1. PtAgCu5Al (space group No. 160): r2SCAN meta-GGA average DOS within approximately ±0.4 eV of the Fermi level 0.336 states/eV per atom
2. Pt3TeS2Se3 (space group No. 8), two-dimensional (2D) nanosheet, 2 layers: r2SCAN meta-GGA (remark: doubtful) ionisation energy 5.0 eV
3. YSc4 (space group I4/mmm): GGA-PBEsol bulk modulus B 51 GPa
4. Pt2AuGa2 (space group No. 127), (100) slab, 11.1 Å film: MS-B86bl work function Φ 4.9 eV
5. Sc2MnGe2 (space group No. 127), (100) slab, 6.5 Å film: r2SCAN meta-GGA (remark: not the ground state; doubtful) near-E_F spin polarization -10.57 %
6. AgIn3Sn2S8 (space group No. 160), Br(S) (next to 1 Ag, 2 In and 1 Sn), 1 in 16: r2SCAN+rVV10 substitution energy E_sub -0.5 eV
7. Nb8Mn (space group No. 139), (100) slab, 14.5 Å film: HSE06 hybrid DFT average DOS within approximately ±0.2 eV of the Fermi level 0.788 states/eV per atom
8. BeCdO2 (space group I-42d), (110) surface, 4.9 Å film: TASK ionisation energy 5.6 eV
9. Na3AuO2 (space group No. 136), (100) slab, 14.5 Å film: r2SCAN+D3(BJ)-ATM ionisation energy 3.7 eV
10. GaPSe4 (space group P-42c): r2SCAN+D3(BJ) calculated widest gap in the density of states around E_F 1.707 eV, calculated E_gap (HOMO-LUMO) 1.707 eV
11. Ag4TeSe5 (space group I4/m), (110) surface, 6.2 Å film: r2SCAN meta-GGA surface energy per unit area 0.5 J m⁻²
12. ScHfIr2, slab cut parallel to the (100) plane, about 9 Å thick ({110} on the underlying cubic axes), with Pt for the outermost Ir: MS1 average DOS within approximately ±0.2 eV of the Fermi level 0.503 states/eV per atom
13. scheelite-type BaMoO4 (space group I41/a), Lu substituting for Mo, 1 in 4: HSE06 hybrid DFT calculated widest gap in the density of states around E_F 2.373 eV, calculated E_gap (HOMO-LUMO) 1.134 eV, cell spin magnetic moment 3 μB, max. atomic spin moment m_s 0.838 μB; vs measured: undoped BaMoO4 (scheelite, I41/a): optical gap = 4.47 eV (powder, ball-milled 30 min at 850 rpm, crystallite size 27 nm, UV-Vis absorption)
14. sodium yttrium oxide (space group No. 15), neutral V(Na) (site 2 of 2), 32-atom cell, from the pure elements: DFT-LDA (remark: doubtful: it includes the strain energy of another functional's geometry) formation energy E_f 4.4 eV
15. Co2Pt3Ni (space group No. 164): r2SCAN meta-GGA net spin moment 1.0 μB/atom
16. TaSn2S4Se2 (space group No. 164), neutral Sn(i), 36-atom cell: MS-B86bl average DOS within approximately ±0.4 eV of the Fermi level 0.259 states/eV per atom
17. iridium trioxide (space group No. 167), (11-20) slab, 7.2 Å film: GGA-PBEsol average DOS within approximately ±0.2 eV of the Fermi level 0.488 states/eV per atom
18. Zr3Ge (space group No. 1), neutral V(Zr) (4-fold site), 32-atom cell, Zr-rich: HSE06 hybrid DFT (remark: doubtful: it includes the strain energy of another functional's geometry) formation energy E_f 3.3 eV
19. Ac4Cu2Ag2O4SeS3 (space group No. 42): GGA-PBEsol formation energy per atom -2.0 eV per atom
20. In2TeSe (space group No. 156), neutral V(Se) (site 1 of 2), 32-atom cell, from the pure elements: HSE06+D3(BJ) (remark: doubtful: it includes the strain energy of another functional's geometry) formation energy E_f 3.3 eV
21. TiAgCuAl9 (space group P4mm), neutral Ag-on-Al antisite (next to 8 Al and 4 Ti), 24-atom cell, from the pure elements: PET-OMat-S (machine-learned potential) formation energy E_f 0.4 eV
22. Zr5Ga4 (space group No. 193), Hg(Ga) (8-fold site), 1 in 16: r2SCAN meta-GGA average DOS within approximately ±0.4 eV of the Fermi level 0.838 states/eV per atom
23. 211 MAX phase Nb2AlC: MS0 average DOS within approximately ±0.4 eV of the Fermi level 0.355 states/eV per atom
24. Mg3ZnO4 (space group Cmmm): GGA-PBEsol bulk modulus B 167 GPa